Within HSE06 ΔSCF on r2SCAN geometries, a metal with a share of the trapped electrons at interstitial H (charge -1; with two electrons trapped on metals) in non-crystalline In-Zn oxide of metal composition In:Zn = 1:3 (remark: not checked against measurements; a learned potential made the glass; without the cell's charged background, about 0.2 eV higher per unit of positive charge; most sites may ionize in a larger cell; most sites include a lasting rearrangement of the glass; most sites are probably less stable than at charge +1) is found to have a ΔE_B(In 3d) relative to the In average in the defect-free film (mean of 25 sites where the atom is In) of -0.64 eV, an In 3d CLS (min. of 25 In sites, site BE minus average In BE in the defect-free film) of -1.14 eV, a ΔBE(In 3d) relative to the In mean in the defect-free film (max of 25 In sites) of -0.23 eV, an In 3d core-level shift (CLS) averaged over the 7 sites with 3 O as bonded neighbours and referenced to the mean In binding energy in the defect-free film of -0.67 eV, an In 3d core-level shift (CLS) averaged over the 15 sites with 4 O as bonded neighbours and referenced to the mean In binding energy in the defect-free film of -0.65 eV and an In 3d core-level shift (CLS) averaged over the 3 sites with 5 O as bonded neighbours and referenced to the mean In binding energy in the defect-free film of -0.47 eV.
Within PBEsol ΔSCF on HSE06 geometries, an In atom (bonded to 5 O at 2.09 to 2.17 Å and 1 F at 2.21 Å; bonded to the added F; 4.4 Å into the amorphous InGaZnO4 from the interface) at an O vacancy with added H and F (charge +2; 2.9 Å into the amorphous InGaZnO4 from the interface) in a stack of amorphous SiO2 film on amorphous InGaZnO4 (remark: atoms' shifts narrowly missed their lab check; one small model of the interface; includes a wider rearrangement of the stack) is found to have an indium 3d binding energy minus its average over the interior of the amorphous InGaZnO4 lacking the defect of 0.40 eV, an In 3d binding energy shift due to initial-state effects, relative to the line averaged over the interior of the amorphous InGaZnO4 before the defect is introduced of 0.39 eV and an In 3d final-state shift, referenced to the mean peak position in the interior of the pristine amorphous InGaZnO4 of 0.01 eV.
An In atom (with a share of the trapped electrons; neighbours O at 2.09, 2.11 and 2.15 Å; nearest metal In at 2.78 Å; 4.36 Å from the defect) at interstitial H (charge -1; as a hydroxyl; nearest metals Zn at 2.2 Å, In at 2.3 Å, In at 2.6 Å, In at 2.8 Å and In at 3.4 Å) in non-crystalline In-Zn oxide of metal composition In:Zn = 5:1 was studied in r2SCAN ΔSCF (remark: not checked against measurements; a learned potential made the glass; it may ionize in a larger cell; metals trap two of the electrons, and in HSE06 such forms are almost never as stable as charge +1; without the cell's charged background, about 0.2 eV higher per unit of positive charge), where its In 3d BE shift vs. mean In BE of the defect-free film equals -0.51 eV.
An In atom (neighbours O at 2.13, 2.14, 2.19 and 2.23 Å; H at 1.83 Å; nearest metal Ga at 2.96 Å; 1.83 Å from the defect) at an O vacancy holding one H (charge -1; as H on metal; the missing O was bonded to 2 In and 1 Ga; nearest metals Ga at 1.7 Å, In at 1.8 Å, In at 2.2 Å, Ga at 3.1 Å and Ga at 3.4 Å) in amorphous In-Ga-Zn oxide (In:Ga:Zn = 3:2:1) was studied in HSE06 ΔSCF on r2SCAN geometries (remark: not checked against measurements; a learned potential made the glass; it may ionize in a larger cell; metals trap two of the electrons, and in HSE06 such forms are almost never as stable as charge +1; without the cell's charged background, about 0.2 eV higher per unit of positive charge), where its In 3d BE shift vs. mean In BE of the defect-free film equals 0.05 eV.
Within LAK ΔSCF on r2SCAN geometries, an In atom (neighbours O at 2.04, 2.15, 2.18 and 2.18 Å; H at 1.80 Å; nearest metal Zn at 2.85 Å; 1.8 Å from the defect) at interstitial H (charge -1; as H on metal; nearest metals In at 1.8 Å, Ga at 2.2 Å, Ga at 2.5 Å, Ga at 2.7 Å and In at 2.8 Å) in amorphous In-Ga-Zn oxide (In:Ga:Zn = 1:4:1) (remark: not checked against measurements; a learned potential made the glass; usually not the lowest form at this charge; includes a lasting rearrangement of the glass; without the cell's charged background, about 0.2 eV higher per unit of positive charge) is found to have an In 3d BE shift vs. mean In BE of the defect-free film of -0.52 eV.
An In atom (neighbours O at 2.03, 2.09, 2.10, 2.20 and 2.27 Å; nearest metal Zn at 3.08 Å; 2.49 Å from the defect) at interstitial H (charge +1; as a hydroxyl; nearest metals In at 2.5 Å, In at 2.5 Å, In at 2.8 Å, In at 3.0 Å and In at 3.3 Å) in In-Ga-Zn oxide (amorphous, 4:1:1 metal atomic ratio) was studied in r2SCAN ΔSCF (remark: not checked against measurements; a learned potential made the glass; without the cell's charged background, about 0.2 eV higher per unit of positive charge), where its In 3d BE shift vs. mean In BE of the defect-free film equals 0.31 eV.
Within LAK ΔSCF on r2SCAN geometries, a metal with a share of the trapped electrons at an O vacancy (charge 0) in non-crystalline In-Ga oxide of metal composition In:Ga = 2:1 (remark: not checked against measurements; a learned potential made the glass; some sites may ionize in a larger cell; some sites aren't minima in HSE06; some sites include a lasting rearrangement of the glass) is found to have an In 3d core-level shift (CLS) averaged over the 19 sites with 5 O as bonded neighbours and referenced to the mean In binding energy in the defect-free film of -0.34 eV.
An In atom (with a share of the trapped electrons; neighbours O at 2.12, 2.17 and 2.19 Å; nearest metal In at 3.19 Å; 2.94 Å from the defect) at interstitial H (charge -1; as a hydroxyl; nearest metals In at 2.6 Å, In at 2.7 Å, In at 2.7 Å, In at 2.9 Å and In at 3.5 Å) in amorphous form of In2O3 was studied in LAK ΔSCF on r2SCAN geometries (remark: not checked against measurements; a learned potential made the glass; it may ionize in a larger cell; metals trap two of the electrons, and in HSE06 such forms are almost never as stable as charge +1; includes a lasting rearrangement of the glass; without the cell's charged background, about 0.2 eV higher per unit of positive charge), where its In 3d BE shift vs. mean In BE of the defect-free film equals -0.61 eV.
Within r2SCAN ΔSCF, an In atom (with a share of the trapped electrons; neighbours O at 2.15, 2.17, 2.18, 2.22 and 2.29 Å; nearest metal In at 2.94 Å; 1.89 Å from the defect) at an O vacancy with one H 2.5 Å away (charge -1; as H on metal; the missing O was bonded to 2 In and 2 Zn; the metals nearest to the vacant site are In at 1.6 Å, In at 1.9 Å, In at 2.5 Å, Zn at 2.5 Å and Zn at 2.8 Å) in In-Ga-Zn oxide (amorphous, 5:1:6 metal atomic ratio) (remark: not checked against measurements; a learned potential made the glass; it may ionize in a larger cell; metals trap two of the electrons, and in HSE06 such forms are almost never as stable as charge +1; includes a lasting rearrangement of the glass; without the cell's charged background, about 0.2 eV higher per unit of positive charge) is found to have an In 3d BE shift vs. mean In BE of the defect-free film of -0.52 eV.
An In atom (neighbours O at 2.14, 2.16, 2.16, 2.18 and 2.20 Å; H at 1.92 Å; nearest metal Zn at 2.86 Å; 1.92 Å from the defect) at an O vacancy holding one H (charge +1; as H on metal; the missing O was bonded to 3 In and 1 Zn; nearest metals In at 2.0 Å, Zn at 2.0 Å, In at 2.3 Å, In at 2.4 Å and Ga at 3.2 Å) in In-Ga-Zn oxide (amorphous, 2:1:1 metal atomic ratio) was studied in LAK ΔSCF on r2SCAN geometries (remark: not checked against measurements; a learned potential made the glass; without the cell's charged background, about 0.2 eV higher per unit of positive charge), where its In 3d BE shift vs. mean In BE of the defect-free film equals -0.27 eV.
An In atom (neighbours O at 2.11, 2.11, 2.13, 2.17, 2.20 and 2.31 Å; nearest metal Zn at 2.95 Å) in In-Ga-Zn oxide (amorphous, 2:1:3 metal atomic ratio) (defect-free, quenched sample 4) was studied in LAK ΔSCF on r2SCAN geometries (remark: not checked against measurements; a learned potential made the glass), where its In 3d BE shift vs. mean In BE of the defect-free film equals -0.71 eV.
Within r2SCAN ΔSCF, an In atom (neighbours O at 2.11, 2.12, 2.14, 2.17, 2.21 and 2.57 Å; nearest metal In at 3.22 Å; 2.6 Å from the defect) at interstitial H (charge +1; as a hydroxyl; nearest metals Ga at 2.4 Å, In at 2.6 Å, In at 2.7 Å, In at 2.8 Å and In at 3.1 Å) in non-crystalline In-Ga oxide of metal composition In:Ga = 3:1 (remark: not checked against measurements; a learned potential made the glass; without the cell's charged background, about 0.2 eV higher per unit of positive charge) is found to have an In 3d BE shift vs. mean In BE of the defect-free film of 0.23 eV.
Within r2SCAN ΔSCF, an In atom (with a share of the trapped electrons; neighbours O at 2.14, 2.20 and 2.27 Å; nearest metal In at 2.84 Å; 3.62 Å from the defect) at interstitial H (charge -1; as a hydroxyl; nearest metals Zn at 2.5 Å, In at 2.7 Å, In at 2.8 Å, In at 3.0 Å and Zn at 3.1 Å) in In-Ga-Zn oxide (amorphous, 2:1:2 metal atomic ratio) (remark: not checked against measurements; a learned potential made the glass; metals trap two of the electrons, and in HSE06 such forms are almost never as stable as charge +1; includes a lasting rearrangement of the glass; without the cell's charged background, about 0.2 eV higher per unit of positive charge) is found to have an In 3d BE shift vs. mean In BE of the defect-free film of -0.09 eV.
An In atom (with a share of the trapped electrons; neighbours O at 2.13, 2.18, 2.31, 2.39 and 2.46 Å; nearest metal Zn at 2.77 Å; 3.63 Å from the defect) at interstitial H (charge -1; as a hydroxyl; nearest metals Zn at 2.4 Å, Zn at 2.4 Å, Zn at 2.5 Å, Zn at 2.8 Å and In at 2.9 Å) in In-Ga-Zn oxide (amorphous, 1:1:2 metal atomic ratio) was studied in r2SCAN ΔSCF (remark: not checked against measurements; a learned potential made the glass; it may ionize in a larger cell; metals trap two of the electrons, and in HSE06 such forms are almost never as stable as charge +1; includes a lasting rearrangement of the glass; without the cell's charged background, about 0.2 eV higher per unit of positive charge), where its In 3d BE shift vs. mean In BE of the defect-free film equals -1.03 eV.
Within LAK ΔSCF on r2SCAN geometries, an In atom (with a share of the trapped electrons; neighbours O at 2.07, 2.13 and 2.13 Å; H at 2.34 Å; nearest metal In at 2.97 Å; 1.66 Å from the defect) at an O vacancy with one H 3.6 Å away (charge -1; as H on metal; the missing O was bonded to 3 In and 1 Zn; the metals nearest to the vacant site are In at 1.7 Å, In at 2.0 Å, In at 2.3 Å, In at 3.5 Å and In at 3.9 Å) in In-Ga-Zn oxide (amorphous, 10:1:1 metal atomic ratio) (remark: not checked against measurements; a learned potential made the glass; it may ionize in a larger cell; metals trap two of the electrons, and in HSE06 such forms are almost never as stable as charge +1; without the cell's charged background, about 0.2 eV higher per unit of positive charge) is found to have an In 3d BE shift vs. mean In BE of the defect-free film of -0.32 eV.
An In atom (with a share of the trapped electrons; neighbours O at 2.15, 2.22 and 2.33 Å; nearest metal Zn at 3.01 Å; 2.03 Å from the defect) at an O vacancy with one H 4.0 Å away (charge -1; as H on metal; the missing O was bonded to 2 In and 1 Ga; the metals nearest to the vacant site are Zn at 1.7 Å, In at 2.0 Å, In at 2.5 Å, Zn at 3.0 Å and Ga at 3.5 Å) in amorphous InGaZnO4 (cooled at 270 K/ps) was studied in r2SCAN ΔSCF (remark: not checked against measurements; a learned potential made the glass; it may ionize in a larger cell; metals trap two of the electrons, and in HSE06 such forms are almost never as stable as charge +1; without the cell's charged background, about 0.2 eV higher per unit of positive charge), where its In 3d BE shift vs. mean In BE of the defect-free film equals -0.99 eV.
The metal atom (of those within 4 Å) whose 1s level changes most at an O vacancy (charge +2) in non-crystalline In-Zn oxide of metal composition In:Zn = 1:1 was studied in HSE06 ΔSCF on r2SCAN geometries (remark: not checked against measurements; a learned potential made the glass; without the cell's charged background, about 0.2 eV higher per unit of positive charge; some sites aren't minima in HSE06; some sites include a lasting rearrangement of the glass), where its ΔE_B(In 3d) relative to the In average in the defect-free film (mean of 15 sites where the atom is In) equals 0.33 eV, its In 3d CLS (min. of 15 In sites, site BE minus average In BE in the defect-free film) equals -0.34 eV, its ΔBE(In 3d) relative to the In mean in the defect-free film (max of 15 In sites) equals 0.66 eV, its In 3d core-level shift (CLS) averaged over the 5 sites with 4 O as bonded neighbours and referenced to the mean In binding energy in the defect-free film equals 0.45 eV and its In 3d core-level shift (CLS) averaged over the 8 sites with 5 O as bonded neighbours and referenced to the mean In binding energy in the defect-free film equals 0.34 eV.
Within LAK ΔSCF on r2SCAN geometries, an In atom (neighbours O at 2.16, 2.22, 2.29, 2.30 and 2.36 Å; H at 1.80 Å; nearest metal In at 3.29 Å; 1.8 Å from the defect) at interstitial H (charge -1; as H on metal; nearest metals In at 1.8 Å, In at 2.2 Å, In at 2.8 Å, Ga at 3.6 Å and In at 3.6 Å) in In-Ga-Zn oxide (amorphous, 3:1:1 metal atomic ratio) (remark: not checked against measurements; a learned potential made the glass; the structure isn't a minimum in HSE06; usually not the lowest form at this charge; includes a lasting rearrangement of the glass; without the cell's charged background, about 0.2 eV higher per unit of positive charge) is found to have an In 3d BE shift vs. mean In BE of the defect-free film of 0.04 eV.
Within LAK ΔSCF on r2SCAN geometries, an In atom (with a share of the trapped electrons; neighbours O at 2.09, 2.15, 2.21 and 2.34 Å; nearest metal Zn at 2.93 Å; 2.01 Å from the defect) at an O vacancy (charge 0; the missing O was bonded to 4 In; nearest metals In at 2.0 Å, In at 2.0 Å, In at 2.5 Å, In at 2.6 Å and In at 3.3 Å) in non-crystalline In-Zn oxide of metal composition In:Zn = 2:1 (remark: not checked against measurements; a learned potential made the glass; it may ionize in a larger cell; includes a lasting rearrangement of the glass) is found to have an In 3d BE shift vs. mean In BE of the defect-free film of -0.78 eV.
An In atom (neighbours O at 2.12, 2.12, 2.18, 2.19, 2.22 and 2.23 Å; nearest metal Ga at 3.14 Å; 2.6 Å from the defect) at interstitial H (charge +1; as a hydroxyl; nearest metals Ga at 2.5 Å, In at 2.6 Å, In at 2.8 Å, In at 2.8 Å and In at 3.1 Å) in In-Ga-Zn oxide (amorphous, 2:3:1 metal atomic ratio) was studied in LAK ΔSCF on r2SCAN geometries (remark: not checked against measurements; a learned potential made the glass; without the cell's charged background, about 0.2 eV higher per unit of positive charge), where its In 3d BE shift vs. mean In BE of the defect-free film equals 0.12 eV.
Within HSE06 ΔSCF on r2SCAN geometries, an In atom (with a share of the trapped electrons; neighbours O at 2.14, 2.18 and 2.23 Å; nearest metal Ga at 2.65 Å; 2.83 Å from the defect) at interstitial H (charge -1; as a hydroxyl; nearest metals Zn at 2.6 Å, Zn at 2.6 Å, Zn at 2.6 Å, Ga at 2.7 Å and Zn at 2.7 Å) in In-Ga-Zn oxide (amorphous, 1:3:6 metal atomic ratio) (remark: not checked against measurements; a learned potential made the glass; metals trap two of the electrons, and in HSE06 such forms are almost never as stable as charge +1; includes a lasting rearrangement of the glass; without the cell's charged background, about 0.2 eV higher per unit of positive charge) is found to have an In 3d BE shift vs. mean In BE of the defect-free film of -0.21 eV.
Within r2SCAN ΔSCF, an In atom (neighbours O at 2.11, 2.11, 2.13, 2.19, 2.21 and 2.46 Å; nearest metal Ga at 2.94 Å) in non-crystalline In-Ga oxide of metal composition In:Ga = 1:5 (defect-free, quenched sample 6) (remark: not checked against measurements; a learned potential made the glass) is found to have an In 3d BE shift vs. mean In BE of the defect-free film of -0.03 eV.
Within r2SCAN ΔSCF on HSE06 geometries, an In atom (bonded to 2 O at 2.14 to 2.21 Å and 2 As at 2.57 to 2.61 Å; 3.1 Å from the defect's centre; 0.6 Å into the In0.5Ga0.5As from the interface) at an O vacancy (charge 0; at the interface) in a stack of Al2O3 on In0.5Ga0.5As(001) (cation-term.) (remark: atoms' shifts narrowly missed their lab check; one small model of the interface; the alloy is an ordered stand-in; includes a wider rearrangement of the stack; its carriers may lie in a trap of the stack's own; atoms move off their sites) is found to have an In 3d binding energy shift referenced to the average in the interior of defect-free In0.5Ga0.5As of 0.51 eV.
Within LAK ΔSCF on r2SCAN geometries, a metal with a share of the trapped electrons at interstitial H (charge -1; with two electrons trapped on metals) in amorphous In-Zn oxide (In:Zn = 1:2) (remark: not checked against measurements; a learned potential made the glass; without the cell's charged background, about 0.2 eV higher per unit of positive charge; most sites may ionize in a larger cell; most sites include a lasting rearrangement of the glass; most sites are probably less stable than at charge +1) is found to have a ΔE_B(In 3d) relative to the In average in the defect-free film (mean of 32 sites where the atom is In) of -0.39 eV, an In 3d CLS (min. of 32 In sites, site BE minus average In BE in the defect-free film) of -0.98 eV, a ΔBE(In 3d) relative to the In mean in the defect-free film (max of 32 In sites) of 0.30 eV, an In 3d core-level shift (CLS) averaged over the 12 sites with 3 O as bonded neighbours and referenced to the mean In binding energy in the defect-free film of -0.30 eV, an In 3d core-level shift (CLS) averaged over the 16 sites with 4 O as bonded neighbours and referenced to the mean In binding energy in the defect-free film of -0.48 eV and an In 3d core-level shift (CLS) averaged over the 4 sites with 5 O as bonded neighbours and referenced to the mean In binding energy in the defect-free film of -0.34 eV.
An In atom (bonded to 5 O at 2.11 to 2.47 Å and 1 N at 2.17 Å; bonded to the added N; 0.6 Å into the amorphous Al2O3 from the interface) at an O vacancy with added N (charge +4; spin moment 1 μB; 1.5 Å into the amorphous Al2O3 from the interface) in a stack of amorphous Al2O3 on amorphous InGaZnO4 was studied in r2SCAN ΔSCF on HSE06 geometries (remark: atoms' shifts narrowly missed their lab check; one small model of the interface; the mean of any spin-split line; includes a wider rearrangement of the stack; an unsure alignment; atoms move off their sites; the band offset between the layers probably has the wrong sign), where its indium 3d binding energy minus its average over the interior of the amorphous InGaZnO4 lacking the defect equals 0.78 eV.
Within r2SCAN ΔSCF, an In atom (with a share of the trapped electrons; neighbours O at 2.10, 2.13, 2.16 and 2.24 Å; nearest metal In at 2.83 Å; 2.65 Å from the defect) at interstitial H (charge -1; as a hydroxyl; nearest metals Zn at 2.4 Å, In at 2.7 Å, In at 2.8 Å, In at 2.8 Å and Ga at 3.4 Å) in amorphous In-Ga-Zn oxide (In:Ga:Zn = 4:2:3) (remark: not checked against measurements; a learned potential made the glass; it may ionize in a larger cell; metals trap two of the electrons, and in HSE06 such forms are almost never as stable as charge +1; includes a lasting rearrangement of the glass; without the cell's charged background, about 0.2 eV higher per unit of positive charge) is found to have an In 3d BE shift vs. mean In BE of the defect-free film of -0.10 eV.
Within r2SCAN ΔSCF, an In atom (with a share of the trapped electrons; neighbours O at 2.14, 2.20, 2.28, 2.34, 2.53 and 2.62 Å; nearest metal In at 2.69 Å; 2.66 Å from the defect) at interstitial H (charge -1; as a hydroxyl; nearest metals Ga at 2.4 Å, Ga at 2.6 Å, In at 2.7 Å, Ga at 2.9 Å and In at 2.9 Å) in non-crystalline In-Ga oxide of metal composition In:Ga = 1:2 (remark: not checked against measurements; a learned potential made the glass; metals trap two of the electrons, and in HSE06 such forms are almost never as stable as charge +1; includes a lasting rearrangement of the glass; without the cell's charged background, about 0.2 eV higher per unit of positive charge) is found to have an In 3d BE shift vs. mean In BE of the defect-free film of -0.21 eV.
An In atom (bonded to 4 O at 2.06 to 2.35 Å and 1 In at 2.82 Å; 2.0 Å from the defect's centre; 3.8 Å into the amorphous In3GaZn2O8 from the interface) at an O vacancy (charge 0; 4.0 Å into the amorphous In3GaZn2O8 from the interface) in a stack of amorphous HfO2 film on amorphous In3GaZn2O8 was studied in r2SCAN ΔSCF on HSE06 geometries (remark: atoms' shifts narrowly missed their lab check; one small model of the interface; includes a wider rearrangement of the stack; atoms move off their sites; the defect has rebonded away from its first site), where its indium 3d binding energy minus its average over the interior of the amorphous In3GaZn2O8 lacking the defect equals -0.10 eV.